Computed values

Within r2SCAN, the hydrogen-copper pair (Hᵢ–Cu(Zn)) in wurtzite ZnO (charge state 0) is found to have a Bader charge of O (one atom 1.9 Å from the defect's centre) of -1.28 e, a Bader charge of O (mean over 3 atoms 2.2 Å from the defect's centre) of -1.24 e, a Bader charge of Zn (one atom 3.0 Å from the defect's centre) of 1.28 e, a Bader charge of O (one atom 3.0 Å from the defect's centre) of -1.27 e, a Bader charge of Zn (mean over 2 atoms 3.1 Å from the defect's centre) of 1.27 e and a Bader charge of Zn (mean over 2 atoms 3.2 Å from the defect's centre) of 1.28 e. Within DD-PBE0 on HSE06 geometries, an yttrium interstitial defect (Yᵢ) in Si-I (charge q = +1, electron spin 1, symmetry ≈ C_3v) (remark: the ground state is unsure) is found to have a net spin on all the Si atoms of 1.71 electrons and a net spin on all the Y atoms of 0.29 electrons. Within rev-vdW-DF2//r2SCAN+rVV10, the reaction Zr(NMe2)* + 3 F* → ZrF3(NMe2)(g) at the added Zr atom (originally bonded to 6 F) on β-ZrF₄(100) + 1 ZrF₄ unit (1.54 nm^2 surface supercell) (remark: not checked against measurements) is found to have a desorption energy of the etch product of 1.69 eV. Within r2SCAN, Ru₂BaGe₂ [Fddd] (cell setting with a < b < c) is found to have a lattice constant a of 6.483 Å, a lattice constant b of 10.572 Å and a lattice constant c of 12.608 Å. Within r2SCAN, wurtzite AlN with charge-compensating vacancies on 4.17% of cation sites and 4.17% of N sites (σ = 0, Al₄₆N₄₆ supercell, monodomain) is found to have an elastic constant C11 of 349 GPa, an elastic constant C12 of 128 GPa, an elastic constant C13 of 96 GPa, an elastic constant C33 of 307 GPa and an elastic constant C44 of 105 GPa. Within RPBE//rev-vdW-DF2, CH3NH2 adsorbed on Si-terminated IrSi(011) (axes b < a < c) (remark: the same calculation in rev-vdW-DF2 missed its lab check on binding energies) is found to have a harmonic free energy of adsorption at 10 Pa (200 °C) of 0.35 eV, a harmonic free energy of adsorption at 10 Pa (300 °C) of 0.60 eV and a harmonic free energy of adsorption at 10 Pa (400 °C) of 0.84 eV. A ruthenium interstitial defect (Ruᵢ) in monoclinic HfO₂ [P2₁/c] (N↑ − N↓ equivalent to 2 μB at q = +4 and 1 μB at q = +3) was studied in HISS (remark: an unsure charge correction; such values missed their lab check), where its emission width at 0 K (electron capture at charge +4) equals 0.54 eV. an adlayer of PtCp on Si-terminated PtSi(011) (axes b < a < c) (cell cross-section 1.58 nm^2) was studied in r2SCAN+rVV10//rev-vdW-DF2 (remark: not checked against measurements; the surface itself rearranges), where its mean formation energy per adsorbate (3.8 per nm², against Pt(s), CH4(g) and H2(g)) equals 5.89 eV and its mean formation energy per adsorbate (4.4 per nm², against Pt(s), CH4(g) and H2(g)) equals 6.03 eV. interstitial oxygen near the interface between amorphous Al₂O₃ and the underlying amorphous InGaZnO₄ (2.3 Å into the amorphous Al2O3 from interface 1, bonded to 1 Al + 1 In + 1 O at charge +1, bonded to 2 Al + 1 In at charge -2, Fermi level at the VBM of amorphous InGaZnO4, against O2 molecules) was studied in HISS (remark: one site in one model; not checked against measurements), where its formation energy (charge +1) equals -0.48 eV. Within harmonic transition-state theory on rev-vdW-DF2, the breakup of surface-bound CCN into adsorbed CN and a C adatom on the aluminum-terminated (110) face of gamma-phase TiAl (remark: this method missed its lab check on barriers) is found to have a log10 of the forward rate constant in s⁻¹ (200 °C) of 1.6, a log10 of the forward rate constant in s⁻¹ (300 °C) of 3.7, a log10 of the forward rate constant in s⁻¹ (400 °C) of 5.1 and a log10 of the backward rate constant in s⁻¹ (300 °C, per site at unit coverages) of 4.8. Within optB88-vdW//rev-vdW-DF2, the AlH(CH₃)₂Cl + NiCl → AlH(CH₃)Cl + Ni(CH₃)Cl reaction with all species adsorbed on Al/Ni-terminated NiAl(110) (remark: the same calculation in rev-vdW-DF2 missed its lab check; the path may rise further; only an estimate, as no saddle converged) is found to have an activation barrier from the separately adsorbed reactants of 0.43 eV. Within RPBE//rev-vdW-DF2, the net ALD reaction Ni(PF₃)₄(g) + 1/2 Si₂H₆(g) → NiSi(s) + 3/2 H₂(g) + 4 PF₃(g) (remark: this method missed its lab check, putting depositions too far uphill) is found to have an electronic reaction energy of 0.46 eV, a reaction free energy with each gas at 1 bar (200 °C) of -2.54 eV, a reaction free energy with each gas at 1 bar (300 °C) of -3.10 eV and a reaction free energy with each gas at 1 bar (400 °C) of -3.65 eV. Within r2SCAN+rVV10, monoclinic (P21/c) ZrO2 (clamped to the polar phase's (001) plane at +3% biaxial strain, in its own lowest orientation) (remark: not checked against measurements) is found to have an energy relative to the polar Pca21 film of -97.6 meV per formula unit. gaseous Sn(OH)(Me-amd) (name: (N,N'-dimethylacetamidinato)(hydroxo)tin) was studied in ωB97M-V without VV10//ωB97X-D3(BJ) (remark: not checked against measurements), where its mean static electronic polarizability equals 16.8 Å³. substitutional defect Bi_Sn in an unsupported 1T-SnS₂ sheet one monolayer thick was studied in r2SCAN+rVV10 + SOC (remark: such values missed their lab check), where its transition level above valence band (0/-1) equals 1.10 eV, its transition level below conduction band (0/-1) equals 0.86 eV and its transition level relative to the vacuum level (0/-1) equals -6.02 eV. The reaction O-H* + TaCl5 → O-TaCl4* + HCl at a full inhibitor layer of (dimethylamino)trimethylsilane (bound by SiMe3(NMe2) + H* → SiC3H9* + C2H7N; 0.7 per nm²) on methylated amorphous SiO2 (a model of SiOCH), with 2.8 Si-CH3 and 1.4 OH per nm² (1.45 nm² cell, gas at 10 Pa) was studied in transition-state theory on r2SCAN+rVV10 (remark: not checked against measurements; one patch of a glass that a learned potential made; the slab may have a lower form; with estimated vibrations), where its log10 of the net rate per site in s⁻¹, ignoring competing reactions (250 °C) equals -14.6, its log10 of the net rate per site in s⁻¹, ignoring competing reactions (400 °C) equals -11.5 and its log10 of the net rate per site in s⁻¹, ignoring competing reactions (550 °C) equals -9.5. An O atom (bonded to 1 In, 1 Ga and 1 Zn at 1.85 to 2.13 Å) in amorphous InGaZnO4 of low density (5.53 g/cm³) (defect-free, quenched sample 1) was studied in HSE06 on r2SCAN geometries (remark: such values missed their lab check; a learned potential made the glass), where its quadrupole coupling C_Q of ¹⁷O equals 4.83 MHz. Within r2SCAN on r2SCAN+rVV10 geometries, a surface Cu atom (bonded to 9 Cu, and to Mo of the adsorbate; 0.1 Å below the adsorbate-free surface's top heavy atom) beside reacted MoOCl4 (split into Cl3MoO (on Cu) and Cl (on Cu)) on clean Cu(111) (adsorbed at an areal density of 1.14/nm²) (remark: other products may be lower) is found to have a Bader charge of Cu (ground state) of -0.17 e and a Bader charge of Cu (with the core hole, counting its charge) of 0.32 e. the gas-phase reaction Zn(OMe)2 → Zn(OMe) + OMe was studied in PBE0-D3(BJ) (remark: not checked against measurements), where its bond dissociation enthalpy at 298 K equals 319.2 kJ/mol and its reaction entropy at 298 K and 1 bar equals 161 J/(mol K). Within transition-state theory on optB88-vdW//r2SCAN+rVV10, the reaction O-H* + MoOCl4 → O-MoOCl3* + HCl on amorphous Al2O3 with 7.2 OH per nm² (1.11 nm² cell, gas at 10 Pa) (remark: r2SCAN+rVV10 missed its lab check on sticking probabilities; one patch of a glass that a learned potential made; other bonds change too; the slab has a lower form) is found to have a log10 of the reverse rate constant in s⁻¹ (250 °C) of 8.0 and a log10 of the reaction probability per collision (250 °C) of 0.0. interstitial hydrogen near the interface between amorphous SiO₂ and the underlying amorphous InGaZnO₄ (1.0 Å deep in the amorphous InGaZnO₄ measured from interface #1, number of bonds: 1 to O for charge +1 e, 2 to Ga for charge -1 e) was studied in HISS (remark: one site in one model; one charge is only metastable; the glass itself may hold the carrier; the same calculation in HSE06 missed its lab check), where its transition level above valence band of amorphous InGaZnO4 (+1/-1) equals 4.43 eV. Within ωB97M-V/SMD//B3LYP-D4, Si–H bond scission by OH⁻(aq) in the Si(OSiH₃)₂(SiH₃)–H cluster representing the native oxide of Si (associative pathway, 3 additional explicit waters, etchant concentration 1 mol/L) (remark: this method missed its lab check) is found to have a gas-phase electronic part of the Gibbs energy barrier at 25 °C of -80.6 kJ/mol, a continuum solvation part of the Gibbs energy barrier at 25 °C of 51.4 kJ/mol, a zero-point part of the Gibbs energy barrier at 25 °C of 5.2 kJ/mol, a thermal enthalpy part of the Gibbs energy barrier at 25 °C of -3.8 kJ/mol and an entropic (-TΔS) part of the Gibbs energy barrier at 25 °C of 64.8 kJ/mol. Within HSE06, substitutional carbon on the oxygen site (CO) in rock-salt MgO (charge -1, spin 1/2, about D3d symmetry, nucleus: O with 6 Mg at 2.07 to 2.17 Å, 3.02 Å from the atom with the most spin, mean of 6 alike) is found to have a principal ¹⁷O hyperfine value (smallest in size) of -9.57 MHz, a principal ¹⁷O hyperfine value (middle in size) of -9.62 MHz, a principal ¹⁷O hyperfine value (largest in size) of -20.9 MHz and a core-polarization part of the isotropic ¹⁷O hyperfine coupling of 2.79 MHz. Within HISS + transition-state theory with r2SCAN prefactors, O-vacancy defect in an a-Ga-Zn-O film composition of Ga:Zn = 2:1 (atomic) (remark: a learned potential made the glass; not checked against measurements) is found to have a standard deviation over samples of the activation energy of the defect's diffusivity (charge +2, 100 to 400 °C) of 0.31 eV.